First-principles data

Calculations on a (001) slab of NiCu intermetallic (space group No. 12) (7.7 Å film) with PET-OMat-S (machine-learned potential) yield a surface energy of 2.17 J/m2.
Calculations on the (001) surface of Co4Ni5 (space group I4/mmm) (3.5 Å film) with EAM (force field) yield a surface energy of 2.01 J/m2.
Calculations on the (11-20) surface of Nb2GaC MAX phase (space group P63/mmc) (7.8 Å film) with rev-vdW-DF2 (remark: doubtful: it includes the strain energy of another functional's geometry) yield a surface energy of 2.75 J/m2.
Calculations on a (110) slab of double perovskite CaHe2ZrF6 (12.1 Å film) with DFT-HSE06 yield a surface energy of 0.52 J/m2.
With DFT-PBEsol, we obtain for a (110) slab of Ag8In3 intermetallic (space group No. 12) (11.2 Å film) a surface energy of 1.04 J/m2.
Calculations on a (11-20) slab of sodium lithium strontium phosphide (Na2Li2SrP2) (space group No. 166) (4.4 Å film) with rev-vdW-DF2 (remark: doubtful: it includes the strain energy of another functional's geometry) yield a surface energy of 0.65 J/m2.
With r2SCAN+rVV10, we obtain for a (010) slab of calcium aluminum silicide (Ca3Al2Si2) (space group No. 71) (11.1 Å film) a surface energy of 1.12 J/m2.
Calculations on a (100) slab of calcium gold silicide (CaAu2Si2) (space group No. 139) (6.5 Å film) with HSE12+SOC (remark: doubtful: it includes the strain energy of another functional's geometry) yield a surface energy of 1.01 J/m2.